Crystal, Symmetry, Method, L*, a* value, b*, CIELAB chroma C*
Y2Rh5Ga2Bi, P4/mbm, r²SCAN, 77, -2, 7, 7
MoMn4Ga, F-43m, r²SCAN, 83, 0.00, 4, 4
MgPt4Ge2, P42/mnm, r²SCAN, 79, -3, 3, 4
Sr2IrGa7, P-4m2, r²SCAN, 82, -2, 4, 4